Calculated properties

We ran PBEsol on Sb4SSe5 in C2/m (-2.4% biaxial strain in the (001) plane) and found that its volume per atom is 26.7 Å³ per atom.
When Sc2PBi in P63/mmc is calculated with r2SCAN, the computed E_gap is 0.00 eV.
We ran r2SCAN on MnRh2WO8 in P2/m and found that its average DOS within approximately ±0.4 eV of the Fermi level is 0.364 states/eV per atom, its DOS spin polarization near E_F is 40.38 % and its largest atomic spin magnetic moment is 3.153 Bohr magnetons.
When InGaS3 in Cmc21 (+0.5% uniaxial strain along [001]) is calculated with PET-OMAD-S+D3(BJ) (machine-learned potential), the E_strained − E_unstrained is 0.186 meV per atom and the uniaxial stress (+ tensile, − compressive) is 0.558 GPa.
We ran r2SCAN on LiLaTe2 in R-3m (remark: without LO-TO splitting) and found that its highest phonon wavenumber at q = 0 (without LO–TO splitting) is 200 1/cm.
We ran DD-r2SCANH on ZnAl2O4 spinel in Fd-3m and found that its computed E_gap is 7.52 eV.
When Ca2TiO4 in P4122 is calculated with r2SCAN, the computed min. direct gap is 3.708 eV.
We ran PBEsol on Heusler NbCo2Al (at 2 GPa) (remark: doubtful: the smearing may have much effect on the result) and found that its net magnetization is 0.50 Bohr magnetons per atom. As measured, NbCo2Al (L2_1, Fm-3m) at ambient pressure has a saturation moment per atom of 0.338 μB.
We ran PBEsol on SrB6 in Pm-3m (on the lattice of CaB6) and found that its bulk modulus is 172 GPa.
We ran LDA on LaYScAlO6 in R3 (-1.5% uniaxial strain along [11-20], other dimensions held) and found that its E_strained − E_unstrained is 2.711 meV per atom and its uniaxial stress (+ tensile, − compressive) is -4.903 GPa.
We ran PBEsol on Mg2SnSiN4 in I-42m (-0.5% uniaxial strain along [001]) and found that its median energy of optical transitions is 6.774 eV, its E_strained − E_unstrained is 0.160 meV per atom and its uniaxial stress (+ tensile, − compressive) is -0.785 GPa.
When Ag2AlInO4 in P2/m is calculated with TASK, the directional harmonic mean hole mass ⟨1/m_h*⟩⁻¹ is 0.780 m_0.
When MgVO3 in R-3 (spins ferromagnetic) is calculated with r2SCAN (remark: doubtful: differences from other cells or methods may come from unequal k-meshes, smearings or other settings), the largest atomic spin magnetic moment is 0.829 Bohr magnetons.
When LuPd5Al4 in P4/mmm is calculated with r2SCAN+SOC, the computed E_gap is 0.00 eV.
We ran HSE06 on Cs2InCl5 in P4/mmm (+1% uniaxial strain along [100], other dimensions held) and found that its mean NN distance is 2.819 angstrom, its min. In–1NN distance is 2.490 angstrom and its largest In–ligand distance in the first coordination shell is 2.604 angstrom.
We ran HSE06 on B4BiAsSb2 in Amm2 (-1.6% biaxial strain in the (001) plane) and found that its computed min. direct gap is 1.157 eV, its median energy of optical transitions is 5.682 eV, its E_strained − E_unstrained is 6.657 meV per atom and its avg. in-plane stress (+ = tension) is -3.917 GPa.